DFT results

evGW0@r²SCAN predicts that Bi2SiN2O2 (space group P-3m1) has a reflectivity at 589 nm of 25.21 %, a real refractive index (589 nm) of 3.016, a k (589 nm) of 0.050, a real refractive index (193 nm) of 2.077 and a k (193 nm) of 1.653. rev-vdW-DF2 predicts that HBr (space group Fm-3m) (at 1.5 GPa) has a reflectivity at 589 nm of 48.49 %, a real refractive index (589 nm) of 4.277, a k (589 nm) of 2.316, a real refractive index (193 nm) of 1.034 and a k (193 nm) of 0.072. r²SCAN predicts that Al4CuRu3 (space group Pmmm) has a reflectivity at 589 nm of 50.77 %, a real refractive index (589 nm) of 3.130, a k (589 nm) of 2.894, a real refractive index (193 nm) of 2.458 and a k (193 nm) of 1.603. r²SCAN-L gives NbAg3 (space group P4/nmm) (-1.5% uniaxial strain along [001]) a reflectivity at 589 nm of 69.11 %, a real refractive index (589 nm) of 2.028, a k (589 nm) of 4.134, a real refractive index (193 nm) of 0.928 and a k (193 nm) of 1.721.